Computed values

1. Rb3ScV2O8 (0001) (P-3m1): r2SCAN+rVV10 χ (semilocal DFT) 2.40 eV, depth of the valence band maximum below the vacuum level in semilocal DFT 5.93 eV
2. Ti3O5 (trititanium pentoxide) (Cmcm): r2SCAN+U ρ 3.97 g/cm^3, ΔE vs. competing phases 11 meV/atom; vs experiment: Ti3O5 (C2/m): density 4.21 g/cm³ (298 K)